amorphous Al₂O₃ with 7.2×10¹⁴ OH/cm², reaction O-H* + Mo(NtBu)2(NMe2)2 → O-Mo(NtBu)2(NMe2)* + HNMe2 (Mo(NtBu)2(NMe2)2 = bis(tert-butylimido)bis(dimethylamido)molybdenum) at a full inhibitor layer of (dimethylamino)trimethylsilane (bound by SiMe3(NMe2) + H* → SiC3H9* + C2H7N; 2.7 per nm²), less one molecule per cell,, 1.11 nm² cell, gas at 10 Pa by transition-state theory on ωB97M-V//r²SCAN+rVV10 (remark: not checked against measurements; a surface atom is drawn up, over an unknown barrier; crowded by its periodic images; from a constrained structure, not a true saddle; one patch of a glass that a learned potential made; the slab has a lower form; the true top may be higher; with estimated vibrations) -> common logarithm of the net per-site reaction rate in s⁻¹ at 150 °C, competition from other reactions ignored 0.0, common logarithm of the net per-site reaction rate in s⁻¹ at 250 °C, competition from other reactions ignored -1.1, common logarithm of the net per-site reaction rate in s⁻¹ at 350 °C, competition from other reactions ignored -1.8
amorphous SiO₂ with 4.1×10¹⁴ OH/cm², reaction O-H* + Hf(NMe2)4 → O-Hf(NMe2)3* + HNMe2 (Hf(NMe2)4 = tetrakis(dimethylamido)hafnium) at a full inhibitor layer of methanesulfonic acid (bound by MeSO3H + OH* → CH3SO3* + H2O; 3.4 per nm²), less one molecule per cell,, 1.45 nm² cell, gas at 10 Pa by transition-state theory on rev-vdW-DF2//r²SCAN+rVV10 (remark: not checked against measurements; an unconfirmed saddle; one patch of a glass that a learned potential made; the slab has a lower form; with estimated vibrations) -> common logarithm of the net per-site reaction rate in s⁻¹ at 150 °C, competition from other reactions ignored -0.5, common logarithm of the net per-site reaction rate in s⁻¹ at 250 °C, competition from other reactions ignored -1.5, common logarithm of the net per-site reaction rate in s⁻¹ at 350 °C, competition from other reactions ignored -2.1
NH₂/NH-terminated amorphous Si₃N₄ (4.3 NH₂/nm², 4.3 NH/nm²), reaction Mo(CO)6 → Mo(CO)5* + CO at a full inhibitor layer of butyltrihydroxysilane (bound by Si(nBu)(OH)3 + NH2* → SiC4H11O3* + NH3; 3.4 per nm²), 1.16 nm² cell, gas at 10 Pa by transition-state theory on r²SCAN+rVV10 (remark: not checked against measurements; from a constrained structure, not a true saddle; its edge-sharing tetrahedra may be unusually reactive; one patch of a glass that a learned potential made; the final products' energy is unknown; the slab has a lower form; with estimated vibrations) -> common logarithm of the net per-site reaction rate in s⁻¹ at 150 °C, competition from other reactions ignored -44.3, common logarithm of the net per-site reaction rate in s⁻¹ at 250 °C, competition from other reactions ignored -35.9, common logarithm of the net per-site reaction rate in s⁻¹ at 350 °C, competition from other reactions ignored -30.2
Mo (110), bare, reaction [C4H9S]* + Mo(CO)6 → [C4H9S]Mo(CO)5* + CO at a full inhibitor layer of butanethiol (bound by BuSH → C4H9S* + ½ H2; 5.9 per nm²), less one molecule per cell,, 1.54 nm² cell, gas at 10 Pa by transition-state theory on r²SCAN+rVV10 (remark: not checked against measurements; from a constrained structure, not a true saddle; the final products' energy is unknown; with estimated vibrations) -> common logarithm of the net per-site reaction rate in s⁻¹ at 150 °C, competition from other reactions ignored -26.3, common logarithm of the net per-site reaction rate in s⁻¹ at 250 °C, competition from other reactions ignored -22.0, common logarithm of the net per-site reaction rate in s⁻¹ at 350 °C, competition from other reactions ignored -19.0
bare W(110), reaction ZrCl4 → ZrCl3* + Cl* at a full inhibitor layer of aniline (bound by aniline → C6H6N* + ½ H2; 2.0 per nm²), 1.48 nm² cell, gas at 10 Pa by transition-state theory on rev-vdW-DF2//r²SCAN+rVV10 (remark: not checked against measurements; no saddle was found; other bonds change too; the product can fall back, so it assumes a further step that takes 1 s; the products lie above the transition state; the reference layer relaxed to a lower form; with estimated vibrations) -> common logarithm of the net per-site reaction rate in s⁻¹ at 150 °C, competition from other reactions ignored -0.5, common logarithm of the net per-site reaction rate in s⁻¹ at 250 °C, competition from other reactions ignored -0.4, common logarithm of the net per-site reaction rate in s⁻¹ at 350 °C, competition from other reactions ignored -0.3
clean TiN(100), reaction [CHO2]* + MoCl5 → Cl* + [CHO2]MoCl4* at a full inhibitor layer of HCOOH (bound by HCOOH → CHO2* + ½ H2; 5.6 per nm²), 1.78 nm² cell, gas at 10 Pa by transition-state theory on optB88-vdW//r²SCAN+rVV10 (remark: not checked against measurements; each molecule is taken to wait as the bound ion; from a constrained structure, not a true saddle; its electronic state is in doubt; the adsorbed precursor is ionized, so this holds only at about one per cell; the product can fall back, so it assumes a further step that takes 1 s; with estimated vibrations) -> common logarithm of the net per-site reaction rate in s⁻¹ at 250 °C, competition from other reactions ignored -3.7, common logarithm of the net per-site reaction rate in s⁻¹ at 400 °C, competition from other reactions ignored -6.2, common logarithm of the net per-site reaction rate in s⁻¹ at 550 °C, competition from other reactions ignored -7.8
Cu (111), bare, reaction C2H5O* + H2 → EtOH + H* at a full inhibitor layer of ethanol (bound by EtOH → C2H5O* + ½ H2; 4.7 per nm²), 1.48 nm² cell, gas at 10 Pa by transition-state theory on r²SCAN+rVV10 (remark: this method missed its lab check on layers' densities and losses) -> common logarithm of the net per-site reaction rate in s⁻¹ at 150 °C, competition from other reactions ignored -2.4, common logarithm of the net per-site reaction rate in s⁻¹ at 250 °C, competition from other reactions ignored -1.4, common logarithm of the net per-site reaction rate in s⁻¹ at 350 °C, competition from other reactions ignored -0.7, common logarithm of the net per-site reaction rate in s⁻¹ at 450 °C, competition from other reactions ignored -0.3
Ru (0001), bare, reaction HfCp(NMe2)3 → C11H22HfN3* + H* (by C-H scission; HfCp(NMe2)3 = (cyclopentadienyl)tris(dimethylamido)hafnium) at a full inhibitor layer of benzenethiol (bound by PhSH → C6H5* + S* + ½ H2; 1.9 per nm²), less one molecule per cell,, 1.57 nm² cell, gas at 10 Pa by transition-state theory on optB88-vdW//r²SCAN+rVV10 (remark: not checked against measurements; assumes that the H is carried off; with estimated vibrations) -> common logarithm of the net per-site reaction rate in s⁻¹ at 150 °C, competition from other reactions ignored 4.0, common logarithm of the net per-site reaction rate in s⁻¹ at 250 °C, competition from other reactions ignored 4.0, common logarithm of the net per-site reaction rate in s⁻¹ at 350 °C, competition from other reactions ignored 3.1
amorphous InGaZnO4 with 6.9 OH per nm², reaction O-H* + HfCl4 → O-HfCl3* + HCl at a full inhibitor layer of butanethiol (bound by BuSH + OH* → C4H9S* + H2O; 5.2 per nm²), less one molecule per cell,, 1.16 nm² cell, gas at 10 Pa by transition-state theory on rev-vdW-DF2//r²SCAN+rVV10 (remark: not checked against measurements; from a constrained structure, not a true saddle; one patch of a glass that a learned potential made; the separated products may be too high; the slab has a lower form; the true top may be higher; with estimated vibrations) -> common logarithm of the net per-site reaction rate in s⁻¹ at 150 °C, competition from other reactions ignored -1.8, common logarithm of the net per-site reaction rate in s⁻¹ at 250 °C, competition from other reactions ignored -1.8, common logarithm of the net per-site reaction rate in s⁻¹ at 350 °C, competition from other reactions ignored -1.9
amorphous Ta₂O₅ with 4.7×10¹⁴ OH/cm², reaction O-H* + MoO2Cl2 → O-MoOCl2(OH)* at a full inhibitor layer of trimethoxy(propyl)silane (bound by Si(nPr)(OMe)3 + H* → SiC5H13O2* + CH4O; 1.6 per nm²), 1.27 nm² cell, gas at 10 Pa by transition-state theory on optB88-vdW//r²SCAN+rVV10 (remark: not checked against measurements; one patch of a glass that a learned potential made; the product can fall back, so it assumes a further step that takes 1 s; the slab has a lower form; with estimated vibrations) -> common logarithm of the net per-site reaction rate in s⁻¹ at 250 °C, competition from other reactions ignored -5.0, common logarithm of the net per-site reaction rate in s⁻¹ at 400 °C, competition from other reactions ignored -6.9, common logarithm of the net per-site reaction rate in s⁻¹ at 550 °C, competition from other reactions ignored -8.2
amorphous TiO₂ with 4.1×10¹⁴ OH/cm², reaction O-H* + HfCl4 → O-HfCl3* + HCl at a full inhibitor layer of acetylacetone (enol) (bound by Hacac + OH* → C5H7O2* + H2O; 2.0 per nm²), 1.46 nm² cell, gas at 10 Pa by transition-state theory on rev-vdW-DF2//r²SCAN+rVV10 (remark: not checked against measurements; one patch of a glass that a learned potential made; with estimated vibrations) -> common logarithm of the net per-site reaction rate in s⁻¹ at 150 °C, competition from other reactions ignored 4.0, common logarithm of the net per-site reaction rate in s⁻¹ at 250 °C, competition from other reactions ignored 4.1, common logarithm of the net per-site reaction rate in s⁻¹ at 350 °C, competition from other reactions ignored 4.1
amorphous HfO₂ with 6.7×10¹⁴ OH/cm², reaction Hf(NEtMe)4 → HfC12H32N4(H)* (in which the surface's O-H bond parts, with what it took from the surface in brackets; Hf(NEtMe)4 = tetrakis(ethylmethylamido)hafnium) at a full inhibitor layer of butylphosphonic acid (bound by BuPO3H2 + OH* → PC4H10O3* + H2O; 3.3 per nm²), less one molecule per cell,, 1.19 nm² cell, gas at 10 Pa by transition-state theory on ωB97M-V//r²SCAN+rVV10 (remark: not checked against measurements; from a constrained structure, not a true saddle; one patch of a glass that a learned potential made; the product can fall back, so it assumes a further step that takes 1 s; with estimated vibrations) -> common logarithm of the net per-site reaction rate in s⁻¹ at 150 °C, competition from other reactions ignored 4.1, common logarithm of the net per-site reaction rate in s⁻¹ at 250 °C, competition from other reactions ignored 0.8, common logarithm of the net per-site reaction rate in s⁻¹ at 350 °C, competition from other reactions ignored -2.6